DFT results

Ir$_5$Ta (C2/m) by r2SCAN => bulk modulus 350 GPa
Ag3CuS2 (I41/a), +1.6% biaxial strain in the (001) plane, other dimensions held by r2SCAN => onset of strong absorption (10 per μm) 2.103 eV, reflectance at 589 nm 33.87 %, refractive index at 589 nm 3.720, refractive index at 193 nm 1.675, extinction coefficient at 193 nm 1.668
BeMgSi$_2$As$_4$ (I-4), -3% biaxial strain parallel to (001) by LDA => volume 20.0 Å³ per atom
AuCdF$_5$ (P-1) by rVV10 => electron effective mass 3.01 electron masses
Mo$_2$Nb$_2$CN$_3$ (P3m1), +2.4% [0001] uniaxial strain by r2SCAN => mean transverse strain -0.592 %
CoRh$_7$ (Fm-3m) by PBEsol+SOC (remark: not the ground state) => magnetic moment 0.38 μB per atom
ZnHg$_2$S$_3$ (P-3m1) by rSCAN (remark: doubtful: it includes the strain energy of another functional's geometry) => formation energy -0.28 eV per atom
CdSbTe2Cl (C2/m) by HSE12 => lowest optical phonon at the zone centre (negative if imaginary) 27.82 cm⁻¹
Al$_3$In$_2$Sc$_2$N$_7$ (Cm) by vdW-DF-cx (remark: doubtful) => hole mass (harmonic mean over directions) 0.527 m_e
Co$_7$W (Fm-3m), -1% biaxial strain parallel to (001) by HSE06 => magnetic moment 1.58 μB per atom
La4O3 (I4/mmm), +0.5% biaxial strain in the (001) plane by TPSS => density of states within about 0.2 eV of the Fermi level 0.696 states/eV per atom
IrMn$_3$Hf$_2$ (R-3m), magnetic moments in a 120° arrangement by LDA => calculated band gap 0.00 eV
TiRuBi$_2$O$_6$ (R-3m), external pressure of 3 GPa by HSEsol => calculated smallest direct gap 0.638 eV
TaCuAl (Imma) by EAM (force field) (remark: doubtful: it relaxed to a cell whose proportions differ from the given one's by over 8%) => lowest optical phonon at the zone centre (negative if imaginary) -51.42 cm⁻¹
PbSnGe$_3$Si (Cm), Cm atomic arrangement with 57% mixed pairs by WC (remark: doubtful: it includes the strain energy of another functional's geometry) => formation energy 0.17 eV per atom
CaYCo2Ga (Imm2) by HISS (remark: doubtful: it relaxed to a cell whose proportions differ from the given one's by over 8%) => calculated band gap 0.00 eV